Computed values

| crystal | case | theory | remark | result |
|---|---|---|---|---|
| silanol-terminated SiO2(101) in the α-cristobalite structure, α_OH = 4.9 OH/nm² (single silanols only) | reaction O-Hf(C5H5)(NMe2)2* + NH3 → O-Hf(NH2)(NMe2)2* + CpH (co-reactant's ligand exchange; following O-H* + HfCp(NMe2)3 → O-Hf(C5H5)(NMe2)2* + HNMe2; the grafted Hf is bonded to one O of the surface), 1.63 nm² surface cell | transition-state theory on HSE06-D3(BJ)//r2SCAN+rVV10 | r2SCAN+rVV10 missed its lab check on barriers; a barrierless path may exist; a higher saddle may lie on the way; the products lie above the transition state | base-10 logarithm of the per-site rate (s⁻¹, per free site) of barrier crossing from the gas at 1 Torr and 100 °C -7.7; base-10 logarithm of the per-site rate (s⁻¹, per free site) of barrier crossing from the gas at 1 Torr and 200 °C -5.5; base-10 logarithm of the per-site rate (s⁻¹, per free site) of barrier crossing from the gas at 1 Torr and 300 °C -4.0; base-10 logarithm of the per-site rate (s⁻¹, per free site) of barrier crossing from the gas at 1 Torr and 400 °C -3.0; log10 of the surface reaction rate constant in s⁻¹, starting from the adsorbed state, at 100 °C -6.1; log10 of the surface reaction rate constant in s⁻¹, starting from the adsorbed state, at 200 °C -2.1 |
| otherwise H-saturated Si(001)(2×1) containing rebonded SB steps | reaction SiH4(g) → SiH3* + H* (dissociative adsorption) at the two atoms of the upper terrace's last dimer (bare Si and bare Si), 4.73 nm² surface cell | transition-state theory on r2SCAN+rVV10 | this method missed its lab check on barriers | base-10 logarithm of the per-site rate (s⁻¹, per free site) of barrier crossing from the gas at 1 Torr and 400 °C 2.4; base-10 logarithm of the per-site rate (s⁻¹, per free site) of barrier crossing from the gas at 1 Torr and 600 °C 2.5; base-10 logarithm of the per-site rate (s⁻¹, per free site) of barrier crossing from the gas at 1 Torr and 800 °C 2.7; base-10 logarithm of the per-site rate (s⁻¹, per free site) of barrier crossing from the gas at 1 Torr and 1000 °C 2.8; log10 of the surface reaction rate constant in s⁻¹, starting from the adsorbed state, at 400 °C 9.3 |
| Si0.5Ge0.5(100)(2×1) with two H per dimer (one on each atom) | etch step (*GeH)(*Si)2SiH + HF(g) → (*Si)2SiHF + *GeH2 (HF breaking the Si-Ge dimer bond), Si site with initial bond lengths Si–H 1.49 Å, Si–Si 2.35 and 2.36 Å, Si–Ge 2.46 Å, cleavage of the 2.46 Å bond, 1.22 nm² surface cell | transition-state theory on r2SCAN+rVV10 | this method missed its lab check on barriers; one random arrangement of the alloy | log10 reaction rate (s⁻¹ per free site, from gas, 1 Torr, 25 °C) -16.6; log10 reaction rate (s⁻¹ per free site, from gas, 1 Torr, 250 °C) -8.0; log10 reaction rate (s⁻¹ per free site, from gas, 1 Torr, 600 °C) -3.3; log10 k (k in s⁻¹, reaction from the adsorbed state, 25 °C) -10.6; log10 k (k in s⁻¹, reaction from the adsorbed state, 250 °C) -0.9 |